First-principles data

DFT-PBEsol run on AgAu2 in Immm, (010) surface, 8.2 Å film finished: vacuum work function = 4.88 eV
r2SCAN+D3(BJ) run on ordered SnSSe₀.₅Te₀.₅ in No. 8, two-dimensional structure, 2-layer (remark: doubtful) finished: vacuum work function = 5.76 eV